DFT results

HF2⁻-mediated Si–O bond scission in the SiO2 model cluster Si(OSiH3)F2-OSiH3 in water, with 3 extra explicit water molecules and 1 M etchant, via an associative route by r²SCAN-D4/SMD//B3LYP-D4 (remark: this method missed its lab check) => free energy of the pre-reaction complex with respect to the isolated reactants at 25 °C 21.6 kJ/mol, free-energy difference at 25 °C (first intermediate, an adduct, minus separated reactants) -2.3 kJ/mol, G_rel of TS2 (Si–F forming, 3 × H transfer, 25 °C, zero at isolated reactants) 18.7 kJ/mol, relative Gibbs energy of the adduct INT2 (25 °C, separated reactants as zero) -7.8 kJ/mol, Int3 adduct free energy vs. free reactants (25 °C) -10.4 kJ/mol, ΔG(TS3, Si–O cleavage) vs. separated reactants at 25 °C 1.2 kJ/mol
aqueous oxidation of the Ge-Ge bond of GeH(GeH3)(SiH3)-GeH3 (a cluster model of SiGe) by HO2⁻, etchant conc. 1 M, single-step oxidation, 3 added explicit H₂O by r²SCAN-D4/SMD//B3LYP-D4 (remark: this method missed its lab check) => free energy of the pre-reaction complex with respect to the isolated reactants at 25 °C 16.6 kJ/mol, Gibbs energy of the transition state relative to the separated reactants (2 Ge-O bonds form, Ge-Ge breaks and O-O breaks, 25 °C) 78.5 kJ/mol, ΔG of the product complex vs. separated reactants (25 °C) -310.3 kJ/mol
Si-H cleavage reaction between the HF2⁻ anion and SiGe in aqueous media (cluster model: Si(GeH3)(SiH3)(OH)-H), with 3 extra explicit water molecules and 1 M etchant, via an associative route by r²SCAN-D4/SMD//B3LYP-D4 (remark: this method missed its lab check) => free energy of the pre-reaction complex with respect to the isolated reactants at 25 °C 14.2 kJ/mol, ΔG of TS1 for Si-F bond formation at 25 °C with respect to the separate reactants 42.8 kJ/mol, Gibbs free energy of the intermediate (adduct) relative to the separated reactants at 25 °C 34.4 kJ/mol, relative Gibbs energy of TS2 (Si-H cleavage and H transfer, 25 °C, separated reactants = 0) 37.4 kJ/mol, ΔG of the product complex vs. separated reactants (25 °C) -68.8 kJ/mol
Si–N bond scission by H3PO4 in water for the SiH2(NH2)–NHSiH3 cluster model of H-rich SiN_x or polysilazane, with 3 extra explicit water molecules and 1 M etchant, via an associative route by PBE0-D3(BJ)/SMD//B3LYP-D4 (remark: this method missed its lab check) => free energy of the pre-reaction complex with respect to the isolated reactants at 25 °C -9.9 kJ/mol, ΔG of TS1 for Si-O bond formation at 25 °C with respect to the separate reactants 5.2 kJ/mol, free-energy difference at 25 °C (first intermediate, an adduct, minus separated reactants) -36.2 kJ/mol, ΔG‡ of TS2 (2 H transfers) measured from the separated reactants at 25 °C -10.9 kJ/mol, relative Gibbs energy of the adduct INT2 (25 °C, separated reactants as zero) -43.3 kJ/mol, ΔG of the product complex vs. separated reactants (25 °C) -65.1 kJ/mol
aqueous cleavage of the Ge-H bond of GeH(GeH3)2-H (a cluster model of germanium) by HF with HCl, reactants plus 3 explicit H2O, preformed etchant complex conc. 1 M, direct non-adduct route by ωB97M-V/C-PCM//B3LYP-D4 (remark: this method missed its lab check) => free energy of the pre-reaction complex with respect to the isolated reactants at 25 °C 55.9 kJ/mol, Gibbs free energy of activation for Ge–F bond formation, Ge–H bond cleavage and 3 H transfers at 25 °C relative to the separated reactants 131.1 kJ/mol, ΔG of the product complex vs. separated reactants (25 °C) 32.7 kJ/mol
acidic Ti–N hydrolysis of Ti(OH)3-NHTi(OH)3 (oxidized Ti nitride surface cluster) with H3O⁺(aq), hydrolysis reaction, 3 additional explicit waters, etchant concentration 1 mol/L by LC-ωPBE-D3(BJ)/SMD//B3LYP-D4 (remark: this method missed its lab check; includes the metal's uptake of water; the metal may hold too few waters; forms with a further bridge, which can be much lower, were left out) => free energy of the pre-reaction complex with respect to the isolated reactants at 25 °C -30.9 kJ/mol, ΔGTS relative to the free reactants for Ti–N bond scission at 25 °C -4.3 kJ/mol, ΔG of the product complex vs. separated reactants (25 °C) -82.5 kJ/mol
the aqueous cleavage of the In-As bond of In(OH)2(H2O)-AsH2 (a cluster model of InAs) by HF, 3 further explicit waters, etchant at 1 mol/L, a path on which the metal first binds the new group by ωB97M-V/SMD//B3LYP-D4 (remark: this method missed its lab check; includes the metal's uptake of water; the metal may hold too few waters) => free energy of the pre-reaction complex with respect to the isolated reactants at 25 °C -22.8 kJ/mol, ΔG for forming the first intermediate, with the bond unbroken and a new non-water ligand on the metal, from the separate reactants at 25 °C 0.8 kJ/mol, ΔG‡ of TS2 (3 H transfers) measured from the separated reactants at 25 °C 64.1 kJ/mol, G_rel of intermediate 2 after coordination of a new non-water ligand to the metal and before bond cleavage (25 °C, reference: separated reactants) 15.6 kJ/mol, ΔG(TS3, In–As cleavage) vs. separated reactants at 25 °C 31.2 kJ/mol, ΔG of the product complex vs. separated reactants (25 °C) 13.9 kJ/mol
aqueous cleavage of the In-N bond of [In(OH)3-NH2]⁻ (a cluster model of InN in an alkali) by F⁻, with 3 extra explicit water molecules and 1 M etchant, route where the new group first attaches to the metal by PBE0-D3(BJ)/SMD//B3LYP-D4 (remark: this method missed its lab check; continuum solvation is poor at so high a charge; includes the metal's uptake of water; the metal may hold too few waters) => free energy of the pre-reaction complex with respect to the isolated reactants at 25 °C -15.5 kJ/mol, ΔG of TS1 for In-F bond formation at 25 °C with respect to the separate reactants 6.5 kJ/mol, G_rel of the intermediate after coordination of a new non-water ligand to the metal and before bond cleavage (25 °C, reference: separated reactants) -9.5 kJ/mol, G(TS2) − G(separated reactants) for the In–N bond-breaking step at 25 °C 16.1 kJ/mol, ΔG of the product complex vs. separated reactants (25 °C) -4.5 kJ/mol
aqueous In-Sb scission with HCl as the etching species (InCl2(H2O)-SbH2 cluster for InSb), reactants plus 3 explicit H2O, preformed etchant complex conc. 1 M, incoming group attaches to the metal first by ωB97M-V/SMD//B3LYP-D4 (remark: this method missed its lab check; includes the metal's uptake of water; the metal may hold too few waters) => free energy of the pre-reaction complex with respect to the isolated reactants at 25 °C 10.0 kJ/mol, ΔG of TS1 for In-Cl bond formation at 25 °C with respect to the separate reactants 27.3 kJ/mol, ΔG for forming the first intermediate, with the bond unbroken and a new non-water ligand on the metal, from the separate reactants at 25 °C -10.9 kJ/mol, ΔG‡ of TS2 (2 H transfers) measured from the separated reactants at 25 °C 68.7 kJ/mol, G_rel of intermediate 2 after coordination of a new non-water ligand to the metal and before bond cleavage (25 °C, reference: separated reactants) 11.4 kJ/mol, ΔG of the product complex vs. separated reactants (25 °C) -4.9 kJ/mol
aqueous cleavage of the Si-N bond of Si(SiH3)(NH2)2-NHSiH3 (a cluster model of silicon-rich nitride) by acid hydrolysis with H3O⁺, with 3 extra explicit water molecules and 1 M etchant, via an associative route by ωB97M-V/SMD//B3LYP-D4 (remark: this method missed its lab check) => free energy of the pre-reaction complex with respect to the isolated reactants at 25 °C -11.5 kJ/mol, ΔG of TS1 for Si-O bond formation at 25 °C with respect to the separate reactants 0.5 kJ/mol, free-energy difference at 25 °C (first intermediate, an adduct, minus separated reactants) -15.0 kJ/mol, relative Gibbs energy of the adduct INT2 (25 °C, separated reactants as zero) 8.4 kJ/mol, Int3 adduct free energy vs. free reactants (25 °C) -42.4 kJ/mol, ΔG of the product complex vs. separated reactants (25 °C) -92.4 kJ/mol
HF attack on GeH(GeH3)2–OH (molecular model of germanium) in water with cleavage of the Ge–O bond, with 3 extra explicit water molecules and 1 M etchant, via an associative route by ωB97M-V/SMD//B3LYP-D4 (remark: this method missed its lab check) => free energy of the pre-reaction complex with respect to the isolated reactants at 25 °C 15.5 kJ/mol, Gibbs free energy of the first transition state (Ge-F bond formation and 4 H transfers) relative to the separated reactants at 25 °C 65.6 kJ/mol, Gibbs free energy of the intermediate (adduct) relative to the separated reactants at 25 °C 5.9 kJ/mol, ΔG of the product complex vs. separated reactants (25 °C) 10.0 kJ/mol
the aqueous cleavage of the Ge-Ge bond of GeHF2-GeH3 (a cluster model of germanium) by F⁻, 3 further explicit waters, etchant at 1 mol/L, associative path by ωB97M-V/C-PCM//B3LYP-D4 (remark: this method missed its lab check) => free energy of the pre-reaction complex with respect to the isolated reactants at 25 °C 46.2 kJ/mol, free-energy difference at 25 °C (first intermediate, an adduct, minus separated reactants) -6.1 kJ/mol, ΔG_TS2 relative to the free reactants (Ge-O bond forming, T = 25 °C) 39.3 kJ/mol, relative Gibbs energy of the adduct INT2 (25 °C, separated reactants as zero) 37.3 kJ/mol, Gibbs energy of the third transition state relative to the separated reactants (Ge-Ge breaks, 25 °C) 105.9 kJ/mol, free-energy change for forming the third intermediate (cleaved bond, new group at the reaction centre) from the separated reactants at 25 °C 93.3 kJ/mol
the aqueous cleavage of the Ge-Ge bond of GeH2(GeH3)-GeH3 (a cluster model of germanium) by water, 3 further explicit waters, in pure water, direct path with no adduct by DLPNO-CCSD(T)/CBS//B3LYP-D4 plus ωB97M-V/SMD solvation (remark: this method missed its lab check) => free energy of the pre-reaction complex with respect to the isolated reactants at 25 °C 23.5 kJ/mol, Gibbs free energy of the intermediate (bond cleaved, new group on the central atom) relative to the separated reactants at 25 °C 167.9 kJ/mol, ΔG of the product complex vs. separated reactants (25 °C) 45.5 kJ/mol
the aqueous cleavage of the Si-O bond of Si(OH)3-OSiH3 (a cluster model of SiO2) by HF, no further explicit waters, etchant at 1 mol/L, associative path by PBE0-D3(BJ)/SMD//B3LYP-D4 (remark: this method missed its lab check) => free energy of the pre-reaction complex with respect to the isolated reactants at 25 °C 5.3 kJ/mol, G_rel of the Si–F bond-forming, H-transfer transition state TS1 (25 °C, zero at separated reactants) 97.9 kJ/mol, Gibbs free energy of the intermediate (adduct) relative to the separated reactants at 25 °C 10.3 kJ/mol, Gibbs free energy of TS2 (Si–O bond cleavage with H transfer) relative to the separated reactants at 25 °C 91.0 kJ/mol, ΔG of the product complex vs. separated reactants (25 °C) -6.3 kJ/mol
the aqueous oxidation of the Si-Si bond of Si(SiH3)(CH3)(OH)-SiH3 (a cluster model of silicon with carbon) by H2O2, 3 further explicit waters, etchant at 1 mol/L, multistep oxidation by LC-ωPBE-D3(BJ)/SMD//B3LYP-D4 (remark: this method missed its lab check) => free energy of the pre-reaction complex with respect to the isolated reactants at 25 °C 25.3 kJ/mol, Gibbs free energy of the first transition state (Si-O bond formation and 2 H transfers) relative to the separated reactants at 25 °C 107.7 kJ/mol, Gibbs free energy of the intermediate (adduct) relative to the separated reactants at 25 °C 107.4 kJ/mol, ΔG(isolated reactants → TS2) at 25 °C (Si-O formation, Si-Si and O-O cleavage and 2 H transfers in TS2) 142.1 kJ/mol, ΔG of the product complex vs. separated reactants (25 °C) -504.1 kJ/mol
Si–Ge bond cleavage in Si(SiH3)2(OH)-GeH3 (a cluster model of SiGe) by F⁻ in aqueous solution, with 3 extra explicit water molecules and 1 M etchant, via an associative route by r²SCAN-D4/SMD//B3LYP-D4 (remark: this method missed its lab check) => free energy of the pre-reaction complex with respect to the isolated reactants at 25 °C 11.1 kJ/mol, ΔG of TS1 for Si-F bond formation at 25 °C with respect to the separate reactants 46.4 kJ/mol, free-energy difference at 25 °C (first intermediate, an adduct, minus separated reactants) 24.8 kJ/mol, G_rel of intermediate 2 after bond scission and attachment of a new group to the center (25 °C, reference: separated reactants) 25.5 kJ/mol, ΔG(separated reactants → H-transfer TS3) at 25 °C 33.0 kJ/mol, ΔG of the product complex vs. separated reactants (25 °C) -41.0 kJ/mol
cleavage by aqueous H3PO4 of the Si–N bond of Si(OH)2-NH in cyclic Si(OH)2NH(SiH2NH)2, a cluster model for silicon nitride, with 3 extra explicit water molecules and 1 M etchant, via an associative route by ωB97M-V/SMD//B3LYP-D4 (remark: this method missed its lab check) => free energy of the pre-reaction complex with respect to the isolated reactants at 25 °C 13.2 kJ/mol, ΔG of TS1 for Si-O bond formation at 25 °C with respect to the separate reactants 30.3 kJ/mol, free-energy difference at 25 °C (first intermediate, an adduct, minus separated reactants) 6.2 kJ/mol, relative Gibbs energy of the adduct INT2 (25 °C, separated reactants as zero) 12.0 kJ/mol, ΔG‡(TS2, H transfer) measured from the separated reactants at 25 °C 16.5 kJ/mol, Int3 adduct free energy vs. free reactants (25 °C) 12.8 kJ/mol
OH⁻-mediated Ge–Si bond scission in the SiGe model cluster Ge(OH)3-SiH3 in water, with 3 extra explicit water molecules and 1 M etchant, via an associative route by PBE0-D3(BJ)/SMD//B3LYP-D4 (remark: this method missed its lab check) => free energy of the pre-reaction complex with respect to the isolated reactants at 25 °C 5.9 kJ/mol, ΔG of TS1 for Ge-O bond formation at 25 °C with respect to the separate reactants 29.1 kJ/mol, free-energy difference at 25 °C (first intermediate, an adduct, minus separated reactants) 17.8 kJ/mol, G(TS2) − G(separated reactants) for the Ge–Si bond-breaking step at 25 °C 78.0 kJ/mol, G_rel of intermediate 2 after bond scission and attachment of a new group to the center (25 °C, reference: separated reactants) 73.5 kJ/mol, ΔG(separated reactants → H-transfer TS3) at 25 °C 77.8 kJ/mol
aqueous cleavage of the Si-H bond of Si(SiH3)3-H (a cluster model of silicon) by HF with HCl, reactants plus 3 explicit H2O, preformed etchant complex conc. 1 M, direct non-adduct route by r²SCAN-D4/SMD//B3LYP-D4 (remark: this method missed its lab check) => free energy of the pre-reaction complex with respect to the isolated reactants at 25 °C 29.4 kJ/mol, Gibbs free energy of activation for Si–F bond formation, Si–H bond cleavage and 2 H transfers at 25 °C relative to the separated reactants 101.4 kJ/mol, ΔG of the product complex vs. separated reactants (25 °C) -28.9 kJ/mol
Si–N bond cleavage in the silicon oxynitride cluster model Si(OSiH3)(NH2)2-NHSiH3 by HF together with H3O⁺ in aqueous solution, reactants plus 3 explicit H2O, preformed etchant complex conc. 1 M, associative mechanism by PBE0-D3(BJ)/SMD//B3LYP-D4 (remark: this method missed its lab check) => free energy of the pre-reaction complex with respect to the isolated reactants at 25 °C -25.8 kJ/mol, G_rel of the Si–F bond-forming, H-transfer transition state TS1 (25 °C, zero at separated reactants) -4.5 kJ/mol, free-energy difference at 25 °C (first intermediate, an adduct, minus separated reactants) -41.5 kJ/mol, relative Gibbs energy of the adduct INT2 (25 °C, separated reactants as zero) -87.4 kJ/mol, relative Gibbs energy of the third transition state (Si-O bond formation, 25 °C, separated reactants = 0) -63.2 kJ/mol, Int3 adduct free energy vs. free reactants (25 °C) -83.8 kJ/mol
the aqueous cleavage of the Si-H bond of Si(GeH3)3-H (a cluster model of SiGe) by HF2⁻, 3 further explicit waters, etchant at 1 mol/L, associative path by ωB97M-V/C-PCM//B3LYP-D4 (remark: this method missed its lab check) => free energy of the pre-reaction complex with respect to the isolated reactants at 25 °C 42.8 kJ/mol, Gibbs free energy of the first transition state (Si-F bond formation and 2 H transfers) relative to the separated reactants at 25 °C 74.4 kJ/mol, Gibbs free energy of the intermediate (adduct) relative to the separated reactants at 25 °C 59.3 kJ/mol, relative Gibbs energy of TS2 (Si-H cleavage and H transfer, 25 °C, separated reactants = 0) 93.4 kJ/mol, ΔG of the product complex vs. separated reactants (25 °C) -36.8 kJ/mol
the aqueous cleavage of the P-O bond of [PH(O)2-OCH2CH3]⁻ by OH⁻, 3 further explicit waters, etchant at 1 mol/L, associative path by ωB97M-V/C-PCM//B3LYP-D4 (remark: this method missed its lab check; continuum solvation is poor at so high a charge) => free energy of the pre-reaction complex with respect to the isolated reactants at 25 °C 26.3 kJ/mol, Gibbs free energy of the intermediate (adduct) relative to the separated reactants at 25 °C 127.8 kJ/mol, ΔG of the product complex vs. separated reactants (25 °C) -19.9 kJ/mol
aqueous cleavage of the Si-O bond of Si(OH)2-O in the ring Si(OH)2O(SiH2O)2 (a cluster model of strained SiO2) by acid hydrolysis with H3O⁺, with 3 extra explicit water molecules and 1 M etchant, via an associative route by r²SCAN-D4/SMD//B3LYP-D4 (remark: this method missed its lab check; probably too high, as the hydronium must stay beside the bond) => free energy of the pre-reaction complex with respect to the isolated reactants at 25 °C 28.0 kJ/mol, free-energy difference at 25 °C (first intermediate, an adduct, minus separated reactants) 68.6 kJ/mol, relative Gibbs energy of the adduct INT2 (25 °C, separated reactants as zero) 89.0 kJ/mol, ΔG of the product complex vs. separated reactants (25 °C) 29.2 kJ/mol
aqueous oxidation of the Si-Si bond of SiH(OH)-SiH2 in the ring SiH(OH)(SiH2)4 (a cluster model of amorphous silicon) by HO2⁻, multistep oxidation in 1 M etchant with 3 extra explicit solvent waters by r²SCAN-D4/SMD//B3LYP-D4 (remark: this method missed its lab check) => free energy of the pre-reaction complex with respect to the isolated reactants at 25 °C -19.0 kJ/mol, ΔG of TS1 for Si-O bond formation at 25 °C with respect to the separate reactants 10.6 kJ/mol, Gibbs free energy of the intermediate (adduct) relative to the separated reactants at 25 °C -11.5 kJ/mol, Gibbs energy at 25 °C of the second activated complex (formation of Si–O, scission of Si–Si and O–O, transfer of hydrogen) taking the separated reactants as zero -18.3 kJ/mol, ΔG of the product complex vs. separated reactants (25 °C) -529.3 kJ/mol